Computed values

crystal	system	theory	remark	interaction energy at a separation of 0.7 Å [eV]	interaction energy at a separation of 0.8 Å [eV]	interaction energy at a separation of 0.9 Å [eV]	interaction energy at a separation of 1 Å [eV]	interaction energy at a separation of 1.1 Å [eV]	interaction energy at a separation of 1.2 Å [eV]
isolated system of one neutral selenium atom and one neutral cesium atom	lowest state found, E(AB) − E(A) − E(B)	scalar-relativistic r²SCAN	not checked against measurements	918.2	558.5	351.2	230.5	156.0	107.2